DFT results

compound	space group	system	theory	remark	result
Ruddlesden-Popper Sr₂TiO₄ with 2 K_Sr + 2 Ta_Ti in a supercell of 4 formula units	-	lowest arrangement found, stress-free, space group P4mm, the ideal Ruddlesden-Popper cell's axes a ≤ b, single domain at 0 K and fixed strain	r2SCAN+rVV10 with PBEsol's Born charges and ε∞	this method missed its lab check; functionals disagree on whether it's polar; the cell is polar, so this may be a frozen ferroelectric's response	lowest principal static dielectric constant 13.7; intermediate principal static relative permittivity 144; largest principal component of the total (electronic + ionic) static dielectric tensor 144
the gas-phase reaction InMe2Cl + NH3 → InMeCl(NH2) + CH4	-	-	PBE0-D3(BJ)	not checked against measurements	ΔH(298 K) of reaction -27.4 kJ mol⁻¹; molar reaction entropy Δ_rS_m at 298 K and 1 bar -4 J/(mol K)
P on Se's site beside a vacancy of Se in the same plane in free-standing monolayer 2H-WSe2	-	-	DFT-HSE06	such values missed their lab check	(0/-1) acceptor level above the valence band 0.64 eV; (0/-1) acceptor level below the conduction band 1.43 eV; ε(0/-1) − E_vac -4.83 eV
YPdSi	Pmmn	r2SCAN structure, axes a < c < b	r2SCAN+SOC + Boltzmann transport with a constant mean free path	not checked against measurements	relative resistivity change in a transverse magnetic field (orbital effect, averaged over three axes, B times mean free path of 100 T nm) 3.2 %; relative resistivity change in a transverse magnetic field (orbital effect, averaged over three axes, B times mean free path of 1000 T nm) 70 %; three-axis-averaged longitudinal orbital magnetoresistance at Bλ = 100 T·nm 0.71 %; three-axis-averaged longitudinal orbital magnetoresistance at Bλ = 1000 T·nm 9.3 %
gaseous [InH3]2	-	name: indium trihydride dimer	ωB97M-V without VV10//ωB97X-D3(BJ)	not checked against measurements	average static electronic dipole polarizability 12.1 Å³
gas-phase EI fragmentation pathway HfCl₃(NC₄H₈) + e⁻ → HfCl₂(NC₄H₈) + Cl⁺ + 2e⁻	-	ligand: pyrrolidino	B2GP-PLYP-D3(BJ)//ωB97X-D3(BJ)	not checked against measurements	thermodynamic threshold (T = 0 K) 18.24 eV
a vacancy of Mo beside an adatom of H in free-standing monolayer 2H-MoSe2	-	-	rev-vdW-DF2	a lower bound, as the guest's own compounds aren't counted; not checked against measurements	ΔE_f, neutral charge state, Mo-rich, H supplied by H₂ gas 5.58 eV; ΔE_f, neutral charge state, Se-rich, H supplied by H₂ gas 3.74 eV
quartz (SiO₂)	P3₂21, No. 154	Ge substitutional on Si adjacent to a vacancy on the O sublattice, charge state +2	DFT-r2SCAN	-	net atomic charge from Bader analysis for one O atom 2.3 Å from the center of the defect -1.62 e; net atomic charge from Bader analysis for one Si atom 2.3 Å from the center of the defect 3.23 e; net atomic charge from Bader analysis for one O atom 2.4 Å from the center of the defect -1.62 e; net atomic charge from Bader analysis for one O atom 2.5 Å from the center of the defect -1.63 e; net atomic charge from Bader analysis for one O atom 2.7 Å from the center of the defect -1.33 e; net atomic charge from Bader analysis for one O atom 3.1 Å from the center of the defect -1.38 e
NbAs	I4₁md, No. 109	-	PBEsol + non-self-consistent spin-orbit coupling on rescaled r2SCAN geometries	not checked against measurements	ballistic conductance per cross-sectional area of the bulk crystal for [001] transport at 300 K 0.0201 ×10¹⁵ S/m²
gaseous ReOF3	-	name: trifluorooxorhenium	ωB97M-V//ωB97X-D3(BJ)	-	spin multiplicity of the ground state 3
fourth transition state in the aqueous cleavage of the Si-N bond of Si(OSiH3)2(NH2)-NHSiH3 (a cluster model of silicon oxynitride) by water (helped by H3PO4)	-	3 further explicit waters, etchant at 1 mol/L, associative path; at this point: 2 H transfers	ωB97M-V/SMD//B3LYP-D4	-	Wiberg bond index of the Si–N bond to the leaving group 0.44; intrinsic atomic orbital (IAO) charge on the Si center 1.78 e; IAO charge on the leaving N -0.91 e
zb-GaN:Lu with Lu on 41.7% of cation sites	-	stress-free, Ga₂₈Lu₂₀N₄₈ SQS supercell, one configuration	r2SCAN+rVV10	-	average volume per cation 26.63 Å³
the gas-phase ion-pair formation e⁻ + SnH2Ph → SnH2⁺ (as loosely held pieces) + Ph⁻ + e⁻	-	-	CCSD(T)//ωB97X-D3(BJ)	not checked against measurements	thermodynamic threshold (T = 0 K) 8.82 eV
organosilicate glass (SiCOH) with CH3/Si = 1/3 (Si₃₀C₁₀O₅₅H₃₀ model)	-	one HCl molecule, bottleneck of one cell, d(center–nearest atom) = 1.48 Å in the unperturbed host, guest–host d_min = 1.78 Å for H···H	r2SCAN on r2SCAN+rVV10 geometries	not checked against measurements; the glass is a bond-switching model; the top is approximate, as no saddle converged	permeation energy barrier ΔE_perm (top of the easiest pathway through the glass, with the free gas as zero) 0.17 eV; overall diffusion barrier along the optimal minimum-energy path (MEP) through the glass, referenced to the lowest-energy site 0.42 eV
bare Mo(110) surface	-	reaction Mo(C6H6)2 → C12H11Mo* + H* (by C-H scission) at a full inhibitor layer of (dimethylamino)trimethylsilane (bound by SiMe3(NMe2) → SiC5H14N* + ½ H2; 2.0 per nm²), in-plane cell area 1.54 nm², pressure of the gas 10 Pa	transition-state theory on rev-vdW-DF2//r2SCAN+rVV10	not checked against measurements; a structure isn't fully relaxed; an unconfirmed saddle; the inhibitors move aside, over an unknown barrier; with estimated vibrations	log10 of the reaction probability at 250 °C -8.4
the reaction Al(C2H5)Br2* → AlBr2* + C2H5* on Al-terminated Al3Ti(110)	-	-	rev-vdW-DF2	this method missed its lab check	activation energy from the adsorbed reactant 0.35 eV; apparent activation barrier, referenced to the gas-phase reactant -1.58 eV